{"formula": "SiGe₅N₈", "sg": "I-4", "xc": "LDA", "mean atomic volume [Å³/atom]": 10.6}
{"formula": "Co-Pt-Al compound CoPtAl₂", "sg": "P4/mmm", "xc": "PBE", "mean atomic volume [Å³/atom]": 13.2}
{"formula": "FePtNi", "sg": "P3m1", "xc": "PBEsol", "mean atomic volume [Å³/atom]": 12.6}
{"formula": "TiHfSiGe", "sg": "Pm", "xc": "PBEsol", "mean atomic volume [Å³/atom]": 16.2}
{"formula": "β-hafnium chloronitride", "xc": "PBE+D3(BJ)", "mean atomic volume [Å³/atom]": 16.8}
{"formula": "AgLiH₂F₄", "sg": "P2/m", "xc": "vdW-DF2", "mean atomic volume [Å³/atom]": 11.5}
{"formula": "HfTiSi4", "sg": "Amm2", "xc": "PET-OMAD-S (machine-learned potential)", "mean atomic volume [Å³/atom]": 14.9}
{"formula": "Sc2AlN3", "sg": "C2/m", "xc": "PBE", "mean atomic volume [Å³/atom]": 10.6}
{"formula": "Cs₃CuS (cesium copper sulfide)", "sg": "P6₃/mmc", "xc": "PBEsol", "mean atomic volume [Å³/atom]": 50.6}
{"formula": "Si₄Ge₃Sn", "sg": "Cm", "xc": "GFN1-xTB (tight binding)", "mean atomic volume [Å³/atom]": 23.9}
{"formula": "HfTiN (hafnium titanium nitride)", "sg": "Cmmm", "xc": "PBE", "mean atomic volume [Å³/atom]": 13.9}
{"formula": "Cd₈Rb₂AsP₅", "sg": "P2/m", "xc": "SevenNet-l3i5 (machine-learned potential)", "mean atomic volume [Å³/atom]": 26.6}